First-principles data

Task: estimate the HSE06 hybrid DFT result for Lu2OSeF2 (R-3m, #166).
Answer: lowest optical phonon at the zone centre (negative if imaginary) 52.77 cm⁻¹

Task: estimate the HISS result for In3BN3P (P3m1, #156) (biaxially strained by +2% in the (11-20) plane, cell otherwise fixed).
Answer: computed smallest direct gap 0.385 eV, energy relative to the unstrained cell 13.52 meV/atom and mean in-plane stress, positive in tension 7.200 GPa

Task: estimate the HSE06 hybrid DFT result for Nb2SrBaO6 (Fm-3m, #225).
Answer: transverse speed of sound in a polycrystal 3.898 km/s and elastic Debye temperature 546.2 K

Q: What does WC give for InCsH4 (F-43m, #216)?
A: The computed smallest direct gap is 4.459 eV.